Q: What does PBE+U give for Pt6EuB4 (P-3m1)?
A: The formation energy is -0.42 eV per atom.

Task: estimate the PET-OMAD-S (machine-learned potential) result for HfTiCN (Cm).
Answer: formation energy -1.48 eV per atom